Calculated properties

## AgAl₄Si [I4₁/amd, No. 141]
BLYP results
remark: doubtful: it includes the strain energy of another functional's geometry
E_form: 0.0 eV per atom

## BaTiS₃ [C2/m, No. 12]
r²SCAN results
E_form: -2.0 eV per atom